Calculations on [Au(C5H7O2)(H2O)3]²⁺(aq) (square planar, singlet, ligand bound by 1 C; ligand, in any protonation state: acetylacetonate) with B3LYP-D4/C-PCM with 12 explicit outer waters yield a mean bond length from Au to the ligand's C of 2.089 Å, a mean bond length from Au to water of 2.047 Å, a number of hydrogen bonds donated to the outer waters of 5 and a number of hydrogen bonds accepted from the outer waters of 1.